Simulation summary

Formula & Space group & Method & Result \\
\hline
ErBiTe3 & R3m & r²SCAN+rVV10 & density 7.37 g/cc; energy relative to the most stable decomposition products 25 meV/atom \\
orthorhombic Ba₃GeO & Pnma & r²SCAN+rVV10 & density 5.46 g/cc; energy relative to the most stable decomposition products -34 meV/atom; crystal binding energy relative to isolated atoms 4.28 eV atom⁻¹ \\
tetragonal HfAl₂Ge & I4̄m2 & r2SCAN & density 7.57 g/cc; energy relative to the most stable decomposition products 72 meV/atom; crystal binding energy relative to isolated atoms 4.70 eV atom⁻¹; D(EF) 0.21 per eV per atom \\
monoclinic Sr₇Al₁₂WO₂₄Se₂ & Cm & HSEsol & density 3.53 g/cc; energy relative to the most stable decomposition products 134 meV/atom \\
tetragonal AgMgGaSe₃ & I4̄2d & r²SCAN+rVV10 & density 4.87 g/cc; energy relative to the most stable decomposition products 19 meV/atom; crystal binding energy relative to isolated atoms 3.50 eV atom⁻¹ \\
tetragonal TiZn₂Ge & P4/mmm & PBEsol & density 7.23 g/cc; energy relative to the most stable decomposition products 18 meV/atom; D(EF) 0.30 per eV per atom \\
cubic Tb₁₆FeP₁₅ & Im3̄m & PBEsol & density 7.13 g/cc; energy relative to the most stable decomposition products 74 meV/atom; D(EF) 0.21 per eV per atom \\
triclinic TlAg₇(P₂O₇)₄ & P1 & r2SCAN & density 4.92 g/cc; energy relative to the most stable decomposition products 13 meV/atom; crystal binding energy relative to isolated atoms 4.53 eV atom⁻¹ \\
BaSrSiS4 & P21/c & r2SCAN & density 3.59 g/cc; energy relative to the most stable decomposition products 26 meV/atom; crystal binding energy relative to isolated atoms 4.75 eV atom⁻¹ \\
trigonal MgAl₂Po₄ & P3̄m1 & r²SCAN+rVV10 & density 6.42 g/cc; energy relative to the most stable decomposition products 45 meV/atom; crystal binding energy relative to isolated atoms 3.10 eV atom⁻¹ \\
calcite-type GaBO3 & R-3c & r2SCAN & density 4.98 g/cc; crystal binding energy relative to isolated atoms 5.85 eV atom⁻¹ \\
tetragonal YCuAs₂ & P4/nmm & r2SCAN & density 6.71 g/cc; energy relative to the most stable decomposition products -24 meV/atom; crystal binding energy relative to isolated atoms 4.37 eV atom⁻¹; D(EF) 0.21 per eV per atom \\